Calculated properties

Formula; System; Theory; Remark; Rice-Wang strengthening energy per solute atom (positive = strengthening, negative = embrittling), solute remaining on the TiN surface [eV]; ΔW_sep/A, solute on the TiN fracture surface [J/m²]
interstitial H at the coincidence interface of RuAl(110) with Ti-terminated TiN(111); Γ = 1/1.64 atoms/nm², 13:21 interface supercell, twisted by 11.3°, TiN lattice strained 1.7% and -1.2%; DFT-r2SCAN; "this method missed its lab check; an idealized interface, with no sites tried inside the TiN; the conductor would break within itself first"; -1.05; -0.10